Simulation summary

r2SCAN gives KAlTe2 [I-42d] a ρ of 3.67 g/cm^3 and a cohesive energy of 3.18 eV atom⁻¹.
r2SCAN gives V3O4 [I4/mmm] a ρ of 5.28 g/cm^3, a ΔE vs. competing phases of 78 meV/atom, a cohesive energy of 6.10 eV atom⁻¹ and a total density of states (TDOS) at EF of 0.57 per eV per atom.
PBEsol predicts that Ta12CrGa5C6 [P-62m] has a ρ of 13.16 g/cm^3, a ΔE vs. competing phases of 51 meV/atom and a total density of states (TDOS) at EF of 0.36 per eV per atom.
r2SCAN predicts that Zn2MoSiN4 [Pm] has a ρ of 6.23 g/cm^3 and a cohesive energy of 4.67 eV atom⁻¹.
r2SCAN+rVV10 predicts that SrRu2Te5 [P2_1/c] has a ρ of 7.18 g/cm^3, a ΔE vs. competing phases of 133 meV/atom and a cohesive energy of 4.17 eV atom⁻¹.
r2SCAN gives TiMn2 [I4/mmm] (spin polarisation off) a ρ of 7.19 g/cm^3, a cohesive energy of 3.59 eV atom⁻¹ and a total density of states (TDOS) at EF of 0.631 per eV per atom.
r2SCAN gives Cr6Ga3CN2 [Cmcm] a ρ of 6.67 g/cm^3, a ΔE vs. competing phases of 20 meV/atom, a cohesive energy of 4.23 eV atom⁻¹ and a total density of states (TDOS) at EF of 0.46 per eV per atom.
r2SCAN predicts that Fe9Co3Pt4 [Pm-3m] has a ρ of 11.68 g/cm^3, a ΔE vs. competing phases of 85 meV/atom, a cohesive energy of 5.11 eV atom⁻¹ and a total density of states (TDOS) at EF of 0.89 per eV per atom.
r2SCAN+rVV10 predicts that TmWO3(PO4) [P2_1] has a ρ of 6.36 g/cm^3 and a ΔE vs. competing phases of 160 meV/atom.
r2SCAN+U+rVV10 predicts that SnV2O5 [C2/c] has a ρ of 5.80 g/cm^3 and a ΔE vs. competing phases of 27 meV/atom.
r2SCAN gives Cu3MoO6 [C2/c] a ρ of 5.62 g/cm^3, a ΔE vs. competing phases of 87 meV/atom and a cohesive energy of 4.65 eV atom⁻¹.
r2SCAN predicts that Mn2CoZn [P42/mnm] has a ρ of 7.52 g/cm^3, a ΔE vs. competing phases of 94 meV/atom, a cohesive energy of 3.26 eV atom⁻¹ and a total density of states (TDOS) at EF of 0.50 per eV per atom.
r2SCAN gives Mn3Fe13 [Amm2] a ρ of 7.65 g/cm^3, a ΔE vs. competing phases of 76 meV/atom, a cohesive energy of 4.32 eV atom⁻¹ and a total density of states (TDOS) at EF of 0.73 per eV per atom.
r2SCAN gives Mn4NiSi5 [P212121] a ρ of 5.99 g/cm^3, a ΔE vs. competing phases of 20 meV/atom, a cohesive energy of 4.44 eV atom⁻¹ and a total density of states (TDOS) at EF of 0.33 per eV per atom.
r2SCAN+rVV10 predicts that Cu2HgO4 [P-1] (no spin) has a ρ of 7.20 g/cm^3 and a cohesive energy of 3.43 eV atom⁻¹.
r2SCAN predicts that La2PrScSe6 [P2_1/c] (spin polarisation off) has a ρ of 5.49 g/cm^3.
r2SCAN+rVV10 gives LaMg3InAs4 [P3m1] a ρ of 4.45 g/cm^3, a ΔE vs. competing phases of 32 meV/atom and a cohesive energy of 3.62 eV atom⁻¹.
r2SCAN gives Mg3Ru2In5 [C2/m] (spin polarisation off) a ρ of 5.91 g/cm^3, a cohesive energy of 3.10 eV atom⁻¹ and a total density of states (TDOS) at EF of 0.375 per eV per atom.
When Mn2SiO4 (tephroite, Pnma) is measured, the density is 4.1 g/cm³. r2SCAN predicts that Mn2SiO4 [R-3] has a ρ of 3.57 g/cm^3, a ΔE vs. competing phases of -20 meV/atom and a cohesive energy of 5.64 eV atom⁻¹.
r2SCAN+rVV10 predicts that Sn4Ge11O8 [P1] (spin polarisation off) has a ρ of 6.18 g/cm^3, a cohesive energy of 4.31 eV atom⁻¹ and a total density of states (TDOS) at EF of 0.202 per eV per atom.
r2SCAN+U gives Cr3O5 [C2/c] a ρ of 4.96 g/cm^3 and a total density of states (TDOS) at EF of 0.139 per eV per atom.
r2SCAN+rVV10 gives NaZnBi [P63mc] a ρ of 6.86 g/cm^3, a ΔE vs. competing phases of -9 meV/atom, a cohesive energy of 2.06 eV atom⁻¹ and a total density of states (TDOS) at EF of 0.02 per eV per atom.
r2SCAN+U+rVV10 gives Fe12Si2O21(OH)2 [C2] a ρ of 4.39 g/cm^3 and a ΔE vs. competing phases of 34 meV/atom.
r2SCAN predicts that Ba2Sr2BeO5 [P-3m1] has a ρ of 4.89 g/cm^3, a ΔE vs. competing phases of 194 meV/atom and a cohesive energy of 5.29 eV atom⁻¹.